Calculated properties

rhombohedral Bi (R-3m), Ni substituting for Bi, 1 in 32 / r2SCAN+SOC / density of states within about 0.4 eV of the Fermi level 0.370 states/eV per atom
Mg2ZnHgSe2Te2 (Amm2) / hybrid DFT (HSE06) / computed band gap 1.68 eV
L12 TaRh3 / DFT (PBEsol) / density of states within about 0.4 eV of the Fermi level 0.601 states/eV per atom
BaAgBi (P-6m2), (11-20) surface, 9.7 Å film / DFT (PBEsol) / density of states within about 0.2 eV of the Fermi level 0.139 states/eV per atom
AgCu3 (P4/mmm) / hybrid DFT (HSE06) (remark: doubtful) / mean Fermi velocity 12.88 10⁵ m/s
TaV2C2 (R-3m) / HSE12 / density of states within about 0.4 eV of the Fermi level 0.346 states/eV per atom
CdSn2S3 (Imm2) / hybrid DFT (HSE06) / computed widest gap near the Fermi level 0.850 eV / computed gap between filled and empty levels 0.850 eV
HfPtSi (P2_1/m) / PET-OMat-S (machine-learned potential) / energy of formation -1.09 eV/atom
Co4Cu (P-6m2) / DFT (PBEsol) / elastic constant C13 120.5 GPa / elastic constant C33 399.4 GPa / elastic constant C44 82.65 GPa / largest spin moment on one atom 1.595 μB / Poisson's ratio (Hill average) 0.317
PbS(11-20) surface (P6_3/mmc), 8.1 Å film / hybrid DFT (HSE06) / electron affinity 3.33 eV; vs measured: PbS (Fm-3m): electron affinity 4.6 eV (300 K)
Mn2NiO8 (P-3), ultrathin sheet, 1 layer / DFT (r2SCAN) / largest spin moment on one atom 1.494 μB
Nb2S (P4/nmm) / DFT (LDA) / density of states within about 0.2 eV of the Fermi level 0.673 states/eV per atom
MgCN2(10-10) surface (R-3m), 6.6 Å film / DFT (r2SCAN) / computed band gap 0.00 eV
RuAlGa (Fdd2) / optB88-vdW (remark: doubtful: the gap is so narrow that the bands may be crossed or inverted) / computed band gap 0.12 eV
NbRhAu(110) surface (I4mm), 11.9 Å film / PET-MAD-S 1.6 (machine-learned potential) / surface energy 1.77 J/m2
PdNiIn3 (P-3m1) / DFT (PBEsol) / energy of formation -0.34 eV/atom
Au3Ag4Sn2(001) surface (C2/m), 16.7 Å film / r2SCAN+SOC / work function 4.63 eV
PdTl2F6 (P-3m1) / DFT (LDA) / hole mass (harmonic mean over directions) 1.330 m_e / shear modulus (Hill average) 17.94 GPa / Young's modulus (Hill average) 47.60 GPa / elastic constant C11 77.22 GPa / elastic constant C12 40.03 GPa
BaCu2O4 (I4_1/a), S on the O site, 1 in 16 / DFT (r2SCAN) / lattice constant a 6.360 Å / lattice constant c 9.582 Å / mean distance from the doped site to its 2 nearest neighbours 2.126 Å / change in volume per atom 3.801 %
TiMo2(110) surface (I4/mmm), 6.6 Å film / hybrid DFT (HSE06) (remark: doubtful: it includes the strain energy of another functional's geometry) / surface energy 2.82 J/m2
CdZn7Te8 (P3m1), neutral Te-site vacancy (site 4 of 8), 48-atom cell, from the pure elements / hybrid DFT (HSE06) / defect formation energy 2.28 eV
AuAl8(001) surface (I4/mmm), 6.0 Å film / SevenNet-l3i5 (machine-learned potential) / surface energy 0.71 J/m2
Ge2SbSe3 (P2_1/m) / DFT (r2SCAN) (remark: doubtful: it includes the strain energy of another functional's geometry) / energy of formation -0.14 eV/atom
SrCu3Si2(10-10) surface (P6_3/mmc), 10.4 Å film / optPBE-vdW (remark: doubtful: it includes the strain energy of another functional's geometry) / surface energy 1.16 J/m2
Sb2Se2Te (R3m), Ni substituting for Sb (next to 3 Se and 3 Te), 1 in 14 / DFT (r2SCAN) (remark: doubtful: the moment doesn't fit the electron count, so bands are partly filled on this k-mesh) / net spin moment of the cell 1.25 μB / largest spin moment on one atom 1.204 μB
PbFCl-type BaFI, S on the I site, 12.5% S / optB88-vdW / net spin moment of the cell 1 μB / largest spin moment on one atom 0.804 μB
Na2TaNbO6 (R3) / GW (G0W0 from r2SCAN) / computed band gap 4.39 eV
FePtNi2 (I4/mmm) / DFT (PBEsol) / elastic constant C12 199.4 GPa / elastic constant C13 188.1 GPa / elastic constant C33 317.9 GPa / elastic constant C44 131.2 GPa / largest spin moment on one atom 2.952 μB / Poisson's ratio (Hill average) 0.319
Cu3Au-type TiPt3, Ir on the Ti site, 1 in 8 / optB86b-vdW (remark: doubtful) / density of states within about 0.4 eV of the Fermi level 0.749 states/eV per atom
anti-B-sesquioxide-type Mg3N2 / DFT (PBEsol) / volume 11.6 Å³/atom
Pd13Ni2(100) surface (P-1), 9.3 Å film / DFT (r2SCAN) / density of states within about 0.2 eV of the Fermi level 1.050 states/eV per atom / spin polarisation near the Fermi level -58.39 % / largest spin moment on one atom 1.285 μB
CdZn6S7 (C2), Sb on the Zn site (site 3 of 3), 1 in 12 / DFT (r2SCAN) (remark: doubtful: the k-mesh, or the interpolation on it, may be too coarse) / mean distance from the doped site to its 4 nearest neighbours 2.746 Å